Calculated properties

CuCl$_3$ (No. 12), -2.4% uniaxial strain along [001]
functional: r²SCAN+D3(BJ)
magnetic moment: 0.00 μB/atom